TiCo2Al3 [P4/mmm] by PBEsol => C33 210.3 GPa, C44 139.8 GPa, VRH Poisson's ratio 0.239, polycrystalline longitudinal sound velocity 7.391 km/s, transverse elastic wave velocity in the polycrystal 4.330 km/s, θD^el 612.2 K
Zr2RuGe2 [P4/mbm] by PBEsol => C33 242.2 GPa, C44 109.1 GPa, VRH Poisson's ratio 0.290, polycrystalline longitudinal sound velocity 5.795 km/s, transverse elastic wave velocity in the polycrystal 3.152 km/s, θD^el 406.4 K
Sb4Te3SeBr4 [P3m1] by LDA => C33 36.55 GPa, C44 16.34 GPa, max. Γ phonon freq. (computed cell) 200.6 cm-1, mixing energy relative to SbTeBr and SbSeBr in the P3m1 structure 3.571 meV/atom, VRH Poisson's ratio 0.263
Ca2Rh [I4/mcm] by PBEsol => C33 85.96 GPa, C44 15.65 GPa, VRH Poisson's ratio 0.298, polycrystalline longitudinal sound velocity 4.373 km/s, transverse elastic wave velocity in the polycrystal 2.345 km/s, θD^el 267.7 K
Ag2CuSbTe4 [I-42m] by PBEsol => C33 60.51 GPa, C44 18.00 GPa, VRH Poisson's ratio 0.400, polycrystalline longitudinal sound velocity 3.234 km/s, transverse elastic wave velocity in the polycrystal 1.322 km/s, θD^el 142.9 K
NiZnGa [P4_2/mmc] by PBEsol => C33 257.5 GPa, C44 58.64 GPa, VRH Poisson's ratio 0.298
TiCuSn4 [P4/mcc] by PBEsol => C33 139.5 GPa, C44 18.64 GPa, VRH Poisson's ratio 0.336, polycrystalline longitudinal sound velocity 3.988 km/s, transverse elastic wave velocity in the polycrystal 1.982 km/s, θD^el 241.9 K
TaW3S2Se6 [P-6m2] by HSE06+D3(BJ) => C33 93.47 GPa, C44 26.55 GPa, VRH Poisson's ratio 0.211
PdCuAsO [P4/nmm] by PBEsol => C33 101.4 GPa, C44 6.99 GPa, VRH Poisson's ratio 0.423, polycrystalline longitudinal sound velocity 4.191 km/s, transverse elastic wave velocity in the polycrystal 1.528 km/s, θD^el 203.9 K
V8Al4CN3 [P-3m1] by PBEsol => C33 352.8 GPa, C44 155.6 GPa, VRH Poisson's ratio 0.207
Ti2Mo2Ru [I4/mmm] by PBEsol => C33 397.8 GPa, C44 91.23 GPa, VRH Poisson's ratio 0.286, polycrystalline longitudinal sound velocity 6.516 km/s, transverse elastic wave velocity in the polycrystal 3.566 km/s, θD^el 481.8 K
Au2CuSn [R3m] by PBEsol => C33 124.4 GPa, C44 12.85 GPa, VRH Poisson's ratio 0.451
Nb2Co3Al [P6_3/mmc] by PBEsol => C33 373.2 GPa, C44 52.40 GPa, VRH Poisson's ratio 0.323, polycrystalline longitudinal sound velocity 6.405 km/s, transverse elastic wave velocity in the polycrystal 3.274 km/s, θD^el 466.3 K
Ga2SiS [I-42d] by PBEsol => C33 102.8 GPa, C44 47.14 GPa, VRH Poisson's ratio 0.266, polycrystalline longitudinal sound velocity 5.466 km/s, transverse elastic wave velocity in the polycrystal 3.086 km/s, θD^el 368.6 K
VMoTaO6 [P-42_1m] by PBEsol => C33 417.4 GPa, C44 119.5 GPa, VRH Poisson's ratio 0.309
Hf3TiP4 [P3m1] by PBEsol => C33 270.8 GPa, C44 145.8 GPa, VRH Poisson's ratio 0.248, polycrystalline longitudinal sound velocity 5.637 km/s, transverse elastic wave velocity in the polycrystal 3.265 km/s, θD^el 420.4 K